Calculated properties

With PBEsol on HSE06 geometries, we obtain for an O vacancy (charge 0; 0.1 Å into the amorphous SiO2 from the Si0.5Ge0.5/SiO2 interface at the channel's upper face; nearest its centre are Si at 1.3 Å, Si at 1.3 Å and O at 2.2 Å) in a stack of Si0.5Ge0.5(001) channel strained to Si with HfO2/SiO2 as gate dielectric (remark: atoms' shifts narrowly missed their lab check; one small model of the interface; the alloy is an ordered stand-in) a defect-induced initial-state ΔEB(Si 2p) for one atom at a distance of 3.5 Å from the defect center of 0.04 eV, a defect-induced initial-state ΔEB(Si 2p) for one atom at a distance of 3.6 Å from the defect center of 0.07 eV, a defect-induced initial-state ΔEB(Si 2p) for one atom at a distance of 3.8 Å from the defect center of -0.07 eV, a defect-induced initial-state ΔEB(Ge 2p) for one atom at a distance of 3.8 Å from the defect center of -0.01 eV, a change in O 1s binding energy on introducing the defect (initial-state model, 2-atom average at 3.8 Å from the defect centre) of 0.01 eV and a change in O 1s binding energy on introducing the defect (initial-state model, 2-atom average at 3.9 Å from the defect centre) of -0.05 eV.
Calculations on the reaction Hf(NH2)(Cp)* → Hf(NH2)* + (Cp)* on Hf/N-terminated HfN(100) with RPBE//rev-vdW-DF2 (remark: the saddle has no imaginary mode on a rigid slab; close to its periodic image, so may depend on the cell's size; DFT didn't follow the whole path) yield a forward activation barrier from the adsorbed reactant of 1.96 eV.
Calculations on Ir(111)-supported Fe6 cluster (unreacted adsorbed state) with RPBE (remark: the same calculation in r2SCAN+rVV10 missed its lab check; its magnetic state differs between methods) yield an energy of the non-flat (heaped or upright) geometry referenced to the flat-lying geometry of 0.91 eV.
With transition-state theory on r2SCAN+rVV10, we obtain for the etch step Br2(g) → Br (on a further Ge) + Br (on the site's own Ge), with the surface's Ge-Ge and Ge-Ge (the named bond) parted, and Ge-H formed (the first reaction of Br2 near the Ge-Ge back bond of (*Ge)3GeH) on Ge(111) surface with each topmost Ge atom bonded to one H atom (1.25 nm² slab model) (remark: this method missed its lab check on barriers; a lower path may exist; another bond may react more easily) a log10 of the forward rate per vacant site (s⁻¹) from the gas at a reactant partial pressure of 1 Torr and 25 °C of -2.3, a log10 of the forward rate per vacant site (s⁻¹) from the gas at a reactant partial pressure of 1 Torr and 250 °C of 0.0, a log10 of the forward rate per vacant site (s⁻¹) from the gas at a reactant partial pressure of 1 Torr and 600 °C of 1.4, a log base 10 of the per-second reaction rate constant of the adsorbed species at 25 °C of 1.6, a log base 10 of the per-second reaction rate constant of the adsorbed species at 250 °C of 6.7 and a log base 10 of the per-second reaction rate constant of the adsorbed species at 600 °C of 9.4.